First-principles data

| Compound | Space group | Method | Theoretical band gap [eV] |
|---|---|---|---|
| magnesium yttrium telluride (MgY2Te4) | No. 12 | HISS | 1.89 |